Calculated properties

According to r2SCAN, Mn3CoSi (space group #198) (remark: the magnetic order is undecided) has a net magnetic moment μ of 0.7 μ_B/atom.
At the r2SCAN level, PbSi7 (space group #215) shows a modulus of rigidity of 55 GPa and a tensile modulus of 135 GPa.
According to RPBE, Pd20Te7 (space group #148) has a RPBE adsorption energy of H of -0.41 eV, an energy of adsorption of CO (GGA-RPBE) of -1.381 eV and an energy of adsorption of H minus that of CO using the Hammer–Hansen–Nørskov revised PBE (RPBE) functional of 0.97 eV.
At the r2SCAN+D4 level, SbSe (space group #164) shows a modulus of rigidity of 20 GPa and a tensile modulus of 49 GPa.
At the r2SCAN+D4 level, HfTe5 (space group #63) shows a modulus of rigidity of 12 GPa and a tensile modulus of 30 GPa.
At the RPBE level, HfMnSb2 (space group #164) (compare: elements) shows a volume V from the Hammer–Hansen–Nørskov functional (RPBE) of 23.68 Å^3/atom, an E_form (GGA-RPBE) of -0.262 eV per atom and a largest magnetic moment on any atom in GGA-RPBE of 3.70 μB.
According to r2SCAN, ullmannite-type IrSbSe has a net magnetic moment μ of 0.0 μ_B/atom.
According to r2SCAN, CeScSi-type TbTiGe has a modulus of rigidity of 59 GPa and a tensile modulus of 145 GPa.
At the r2SCAN level, Sc2Ge (space group #62) shows a volume per atom of 20 Å^3/atom.
According to r2SCAN, a neutral missing titanium atom (v_Ti) in TiRhSn (space group #216) (Ti-rich growth conditions) has a formation energy E_f of 2.6 eV.
According to r2SCAN, wurtzite MgTe(10-10) (remark: on (10−10), next to Mg and Te) has a r2SCAN E_act for H2_ads dissociation of 1.84 eV, a H2 dissociation barrier starting from the gas-phase molecule at the r2SCAN level of 1.749 eV, a final-state energy for H2 dissociation onto adjacent sites (r2SCAN) of 1.53 eV and a r²SCAN transition state energy for dissociative chemisorption of H2 of 1.75 eV.
At the r2SCAN+rVV10 level, Mg2Ag3 (space group #139) shows an elongation of the Wulff shape of 1.06, a flatness of the crystal's equilibrium form of 1, a proportion of the equilibrium particle surface occupied by the dominant facet type of 36 %, a weighted surface energy γ̄ (Wulff shape) of 1.172 J m-2, a formation energy E_f of 5 nm NPs of 0.008 eV per atom and a sphericity of the Wulff shape of 0.95.
At the r2SCAN level, Pt3CuAl(131) (space group #63) shows a surface energy γ of 1.9 J m-2.
At the r2SCAN level, Ta5Si3N(11-22) (space group #193) shows a work function φ of 4.3 eV.
According to the study of adsorption in HSE06 (starting from r2SCAN's structures), Zr5CrSb2(100) (space group #140) has a HSE06 adsorption energy of H of -1.19 eV.
At the r2SCAN level, Ca3In2Ge3(114) (space group #62) shows a work function φ of 3.9 eV.
According to the study of a defect (r2SCAN+rVV10, against HSE06's band edges), a hydrogen interstitial defect (H_i) in Ca3GaAs3 (space group #62) has an E_form (mid-gap Fermi level, growth conditions favoring the defect) of 1.32 eV.
At the r2SCAN level, Hf2Zr3N4 (space group #12) shows a ρ_calc of 9.59 g/cm^3, an E_hull (compound itself excluded from the hull) of 30 meV per atom, an atomization energy per atom of 7.20 eV per atom and a density of states at the Fermi level of 0.44 per eV per atom.
At the r2SCAN+U+rVV10 level, NiS2O6F2 (space group R-3) shows a heat of formation of -1.6 eV per atom.
According to r2SCAN, from the Fermi surface, MnIr4Ga3 (space group #47) has a mean plasma frequency of 3.49 eV.
According to r2SCAN, Sr4SiN4 (space group #2) has an incompressibility of 76 GPa.
At the r2SCAN level, the (001) surface of TiNb4C4 (space group I4/m) shows a CO adsorption energy (r2SCAN) of -2.903 eV.
According to r2SCAN, BiInSe3 (space group #160) has an incompressibility of 23 GPa.
According to r2SCAN, Mg11Cd4ZnTe16(110) (space group #121) has a surface energy γ of 0.3 J m-2.
At the r2SCAN level, Ag2IrO4 (space group P2/m) shows a heat of formation of -0.5 eV per atom.
According to GLLB-SC, tetragonal zircon BiVO4 has a calculated ΔE_g (smallest vertical gap minus band gap, GLLB-SC) of 0.00 eV.
At the r2SCAN level, CdThMo3O12 (space group #176) shows a modulus of rigidity of 29 GPa and a tensile modulus of 69 GPa.
According to the study of a defect (r2SCAN+rVV10, against HSE06's band edges), a sulfur interstitial defect (S_i) in CdSnAsP (space group #24) has an E_form (mid-gap Fermi level, growth conditions favoring the defect) of 2.12 eV and an interstitial formation energy at mid-gap (elemental reference) of 1.00 eV.
According to r2SCAN+rVV10, stannite CuZn2InSe4 has a net magnetic moment μ of 0.0 μ_B/atom.
According to r2SCAN, Pt7Al (space group #225) has a volume per atom of 15 Å^3/atom.
According to the study of doping limits (r2SCAN+rVV10, against HSE06's band edges), Cu2Al2Se3S (space group #5) has an E_C − E_F at the n-type doping limit of 1.285 eV and a lowest Fermi level attainable by p-type doping, referenced to the VBM of -0.26 eV.
According to r2SCAN, by a search for non-collinear orders, Mn3Ir (space group #194) has a total magnetization from a noncollinear calculation of 0.00 μB per formula unit.